Computed values

Formula  Space group  Theory  Remark  Formation energy [eV per atom]
TaVN2  P31m  PET-OMAD-S (machine-learned potential)  -  -1.23
ordered AgAsS1.5Te0.5Se  Cm  r²SCAN  doubtful: it includes the strain energy of another functional's geometry  -0.01